Simulation summary

| Formula | Space group | Functional | Calculated least direct gap [eV] | Density [g/cm³] | Energy above competing phases [meV/atom] | expt. |
|---|---|---|---|---|---|---|
| elpasolite Cs2NaLaBr6 | Fm-3m | HSEsol | 5.48 | 3.97 | 28 | Cs2NaLaBr6 (elpasolite): density = 3.93 g/cm³ (single crystal, Ce-doped) |